Simulation summary

Sc3NiCu2 (#65), -1.5% (001) biaxial strain by AM05 → density of states within about 0.2 eV of the Fermi energy 0.697 states/eV per atom
Mg4Zn3In (#123) by HSE06 → density of states within about 0.2 eV of the Fermi energy 0.332 states/eV per atom
PtAgCuAl3 (#25) by r2SCAN+SOC → density of states within about 0.2 eV of the Fermi energy 0.373 states/eV per atom
MgScCu (Cmcm) by r2SCAN+SOC → density of states within about 0.2 eV of the Fermi energy 0.651 states/eV per atom
TlCu4S3 (#123) by LDA → density of states within about 0.2 eV of the Fermi energy 0.436 states/eV per atom
Ti2Mo (#63) by HSE06 → density of states within about 0.2 eV of the Fermi energy 0.784 states/eV per atom
FeCu2Al4 (#139) by r2SCAN → density of states within about 0.2 eV of the Fermi energy 0.458 states/eV per atom
1T-TiS2, sheared by +2.25% between the [11-20] and [1-100] axes by rVV10 → density of states within about 0.2 eV of the Fermi energy 0.150 states/eV per atom, strain-induced change in total energy 1.620 meV atom⁻¹, stress in shear 1.193 GPa
WFe2Ni (P4/mmm), at 5 GPa by r2SCAN (remark: doubtful: two programs disagree under PBEsol) → density of states within about 0.2 eV of the Fermi energy 0.483 states/eV per atom
B1 InN, -2.4% biaxial (110) strain at constant perpendicular cell length by optB88-vdW → density of states within about 0.2 eV of the Fermi energy 0.028 states/eV per atom, strain-induced change in total energy 19.24 meV atom⁻¹, mean in-plane stress (negative in compression) -10.31 GPa
InSn2 (#58) by PBEsol → density of states within about 0.2 eV of the Fermi energy 0.593 states/eV per atom, ħω_p (directional average) 5.339 eV, direction-averaged resistivity scaling figure of merit (ρ0λ) 13.52 10⁻¹⁶ Ω m²
WGe2 (#139), [110] axis strained uniaxially by -0.5% by HSE06 → density of states within about 0.2 eV of the Fermi energy 0.111 states/eV per atom, strain-induced change in total energy 0.495 meV atom⁻¹, σ (uniaxial, tension positive) -2.104 GPa